formula & symmetry & case & functional & remark & result \\
\hline
bare Re(0001) surface & - & reaction WCl5 → WCl4* + Cl* (dissociative adsorption), 1.05 nm² cell & r²SCAN+rVV10 & this method missed its lab check on barriers; a barrierless path may exist; a lower path may exist & activation barrier (from the adsorbed state) 0.03 eV; transition-state energy (relative to the separated reactants) -5.00 eV; reverse barrier 0.13 eV \\
zinc-blende GaAs & F-43m & S on As's site next to a vacancy of Ga, charge 0, spin 1, about Cs symmetry, nucleus: S with 3 Ga at 2.37 Å, part of the defect, 4.01 Å from the atom with the most spin & PBEsol on HSE06 geometries & the ground state is unsure; the isotropic part lacks core polarization & isotropic ³³S hyperfine coupling a 0.01 MHz; axial ³³S hyperfine coupling b (A∥ = a + 2b) -0.37 MHz \\
W(110) slab, initially bare, with Br surface coverage of 7.1 atoms per square nanometre & - & removal of one surface atom as W(g), 0.85 nm² cell & RPBE//r²SCAN+rVV10 & not checked against measurements; an upper bound & removal energy (at the easiest site found, with any ligands taken from the surface) 8.43 eV \\
single Co adatom on the Ag(110) surface & - & - & transition-state theory on PBEsol with r²SCAN+rVV10's prefactor & the same calculation in r2SCAN+rVV10 missed its lab check on barriers; the adatom is metastable, as it's lower once it enters or rearranges the surface; the prefactor is assumed, and may be tenfold off & rate per path of exchange with a surface atom (25 °C) 6.9e+06 s⁻¹; rate per path of exchange with a surface atom (100 °C) 9e+07 s⁻¹; rate per path of exchange with a surface atom (250 °C) 1.7e+09 s⁻¹; rate per path of exchange with a surface atom (400 °C) 8.6e+09 s⁻¹ \\
hydroxylated α-Al2O3(0001), with 15.3 bridging OH per nm² & - & F atom (in a molecule with no bond to the surface; bonded to Cl; accepting 2 H bonds from O; one of 2 alike) of intact adsorbed ClF3, coverage 0.73 per nm² & PBEsol ΔSCF on r²SCAN+rVV10 geometries & its lab check passed, but had no case like this; less sure, as electrons probably drifted into a level that the hole pulls down & core-level F 1s binding energy (from the vacuum level of the adsorbate-free surface, calibrated to one measured line) 689.38 eV \\
fivefold site of ScF₃(100) & - & ligand transfer F* + Zn(CH3)2 → CH3* + ZnF(CH3), which hands CH3 to a top Sc atom (originally bonded to 5 F), 1.62 nm² cell & r²SCAN+rVV10 & - & zero-point correction to the adsorption energy before reaction 0.03 eV \\
bare Co(0001) & - & W atom (in Cl4W; bonded to 4 Cl, and to 5 Co of the surface) of reacted WCl6 (split into Cl4W (on Co) and 2 × Cl (on Co)), coverage 1.19 per nm² & r²SCAN+rVV10 & other products may be lower & shortest bond length W-Cl 2.34 Å; longest bond length W-Cl 2.43 Å; shortest bond length W-Co (to the surface) 2.19 Å; longest bond length W-Co (to the surface) 3.05 Å; height above the adsorbate-free surface's top heavy atom 1.9 Å \\
baddeleyite-type hafnium dioxide & - & titanium-magnesium pair (Ti_{Hf}–Mg_{Hf}), in its lowest form at each charge & HSE06 & not checked against measurements & relaxation volume (charge 0) -5.6 Å³; slope of the formation energy with tensile biaxial strain in the (001) plane (charge 0) 141 meV/%; slope of the formation energy with tensile strain under uniaxial stress along [100] (charge 0) 31 meV/% \\
InGaZnO₄ (amorphous, quench rate = 270 K/ps) & - & O atom (bonded to 1 In and 2 Ga; 2.81 Å from the defect) at an O vacancy with one H 2.3 Å away (charge -1; as H on metal; the missing O was bonded to 2 In and 2 Zn; the metals nearest to the vacant site are Zn at 1.6 Å, In at 1.8 Å, Zn at 1.9 Å, In at 2.3 Å and Ga at 3.4 Å) & r²SCAN & such values missed their lab check; a learned potential made the glass; it may ionize in a larger cell; metals trap two of the electrons, and in HSE06 such forms are almost never as stable as charge +1 & quadrupole coupling C_Q of ¹⁷O 4.08 MHz; field-gradient asymmetry η 0.26 \\
gas-phase reaction HfBr(OMe)3 → Hf(OMe)3 + Br & - & - & a collision-limit estimate on ωB97M(2)//PBE0-D3(BJ) & not checked against measurements & log10 of an upper bound on the high-pressure rate constant in s⁻¹ (200 °C) -32.4; log10 of an upper bound on the high-pressure rate constant in s⁻¹ (300 °C) -23.6; log10 of an upper bound on the high-pressure rate constant in s⁻¹ (400 °C) -17.4 \\
polar orthorhombic (Pca21) Hf0.5Zr0.5O2 with Lu on 6.25% of the cation sites and compensating vacancies on 1.56% of the O sites & - & (001) film at +2% biaxial strain, one quasi-random Hf15Zr15Lu2O63 cell, uniform polarization reversal with oxygen crossing the cation planes, through Pbcm & r²SCAN+rVV10 & - & mean travel of the anions relative to the cations 0.729 Å; effective charge of an anion over its travel -2.08 e \\
Cl-for-Al substitution at the (211) twin boundary in θ-CuAl₂ & - & one solute atom per 0.74 nm² & RPBE & not checked against measurements & Rice-Wang change in the work of separation per solute atom (negative if embrittling) (solute left where the cleavage finds it) -2.30 eV \\